Simulation summary

We ran DFT (LDA) on the (100) surface of CrAs (space group Pnma) (11.2 Å film) (remark: doubtful: it includes the strain energy of another functional's geometry) and found that its surface energy per unit area is 2.44 J/m^2.

We ran PBE+D3 on Cd2Se2SnTe (space group P-3m1) and found that its DOS within ~0.2 eV of E_F is 0.119 states/eV per atom.

When a sheet of In2SSe (space group P3m1) (1 layer) is calculated with PBE+D3(BJ) (remark: doubtful), the E_vac − E_CBM is 4.56 eV.

We ran PET-OMAD-S (machine-learned potential) on a neutral silicon monovacancy (VSi) (site 2 of 2) in Al3C4Si2Ti3 (space group P3m1) (48-atom cell, from the pure elements) and found that its ΔE_f is 1.16 eV.

We ran DFT (PBEsol) on Ag3NbO4 (space group C2/c) (remark: doubtful) and found that its directionally averaged hole effective mass (harmonic mean) is 1.541 m_e.

We ran PBE+D3(BJ) on a sheet of alpha-TeI (space group P-1) (1 layer) (remark: doubtful) and found that its cleavage energy E_cl is 0.33 J/m^2.

We ran DFT (PBEsol) on BaHfO6SrTi (space group I-4) and found that its maximum zone-centre vibrational frequency of the computational cell is 810.9 cm-1.

When the (010) PdSi2Ti surface (space group P21/m) (7.1 Å film) is calculated with DFT (PBE), the nearest-neighbor distance averaged over all atoms is 2.440 Å, the film thickness (nucleus to nucleus) is 5.619 Å and the minimum interatomic distance is 2.339 Å.

We ran hybrid DFT (HSE06) on the (11-20) Pb4SnTe5 surface (space group R-3m) (9.1 Å film) and found that its calculated smallest valence-to-conduction band gap at the same k-point is 1.334 eV. As measured, Pb0.8Sn0.2Te (alloy, Fm-3m) has a band gap of 0.21 eV (300 K, p-type, electrolyte contact, near-surface region, capacitance-voltage extrapolation).

When Ge3N8Sn3 (space group P-6) is calculated with PET-OMat-S+D3(BJ) (machine-learned potential), the K_0 is 82 GPa.

When the (001) surface of RbF (space group Fm-3m) (16.4 Å film) is calculated with HSE06@PBE, the calculated smallest valence-to-conduction band gap at the same k-point is 6.930 eV. Experimentally, bulk RbF (NaCl structure, Fm-3m) has a band gap of 10.3 eV.

We ran WC on a sheet of HfZrP2Cl2 and found that its E_vac − E_VBM is 5.88 eV.